{"compound": "underdense amorphous InGaZnO₄ of density 5.24 g/cm³", "system": "O atom (of a hydroxyl; neighbours Zn at 2.05 Å (which has 5 O), In at 2.15 Å (6 O); H at 0.971 Å; 0.97 Å from the defect) at interstitial H (charge -1; as a hydroxyl; nearest metals Zn at 2.7 Å, In at 2.7 Å, Ga at 3.0 Å, Ga at 3.1 Å and In at 3.2 Å)", "method": "r²SCAN ΔSCF", "remark": "a learned potential made the glass; metals trap two of the electrons, and in HSE06 such forms are almost never as stable as charge +1; includes a lasting rearrangement of the glass; without the cell's charged background, about 0.2 eV higher per unit of positive charge", "O 1s core-level shift (CLS) from the mean O binding energy in the pristine film [eV]": 0.43}